DFT results

We ran r2SCAN+U on alluaudite-type NaMn3H2P3O12 and found that its electron density of states mass is 0.49 m_e, its effective density of conduction states at 300 K is 8.7e+18 per cm³, its distance to the next conduction band of its spin is 0.61 eV, its hole mass is 3.9 m_e, its hole density of states mass is 5.3 m_e and its effective density of valence states at 300 K is 3.1e+20 per cm³.
When VAlGd3S7 (space group P6_3, No. 173) is calculated with DFT (r2SCAN), the electron density of states mass is 7.7 m_e, the effective density of conduction states at 300 K is 5.3e+20 per cm³, the distance to the next conduction band of its spin is 0.01 eV, the hole mass is 2.4 m_e, the hole density of states mass is 4.6 m_e and the effective density of valence states at 300 K is 2.5e+20 per cm³.
When SnCrLaSrO6 (space group Pc, No. 7) is calculated with r2SCAN+U, the electron density of states mass is 1.0 m_e, the effective density of conduction states at 300 K is 2.7e+19 per cm³, the distance to the next conduction band of its spin is 0.00 eV, the distance to the conduction bottom of the other spin is 0.75 eV, the hole mass is 3.7 m_e and the hole density of states mass is 3.7 m_e.
We ran r2SCAN+rVV10 on AuCl3 (space group P2_1/c, No. 14) and found that its electron density of states mass is 4.8 m_e, its effective density of conduction states at 300 K is 2.6e+20 per cm³, its distance to the next conduction band is 0.00 eV, its hole mass is 3.4 m_e, its hole density of states mass is 7.7 m_e and its effective density of valence states at 300 K is 5.4e+20 per cm³.
We ran r2SCAN+rVV10 on FrH2Cl (space group Pmmn, No. 59) and found that its electron density of states mass is 0.53 m_e, its effective density of conduction states at 300 K is 9.6e+18 per cm³, its distance to the next conduction band is 0.26 eV, its hole mass is 2.0 m_e, its hole density of states mass is 6.5 m_e and its effective density of valence states at 300 K is 4.2e+20 per cm³.
We ran DFT (r2SCAN) on VNaF6 (space group C2/m, No. 12) and found that its electron density of states mass is 31 m_e, its effective density of conduction states at 300 K is 4.4e+21 per cm³, its distance to the next conduction band is 0.00 eV, its hole mass is 10 m_e, its hole density of states mass is 15 m_e and its effective density of valence states at 300 K is 1.5e+21 per cm³.
We ran r2SCAN+U on AmFeLaKO6 (space group F-43m, No. 216) and found that its electron density of states mass is 2.5 m_e, its effective density of conduction states at 300 K is 9.9e+19 per cm³, its distance to the next conduction band of its spin is 0.90 eV, its distance to the conduction bottom of the other spin is 1.01 eV, its hole mass is 2.4 m_e and its hole density of states mass is 3.7 m_e.
When PdHg2Cs2Cl8 (space group C2/m, No. 12) is calculated with r2SCAN+rVV10, the electron density of states mass is 7.4 m_e, the effective density of conduction states at 300 K is 5.1e+20 per cm³, the distance to the next conduction band is 0.69 eV, the hole mass is 11 m_e, the hole density of states mass is 11 m_e and the effective density of valence states at 300 K is 9e+20 per cm³.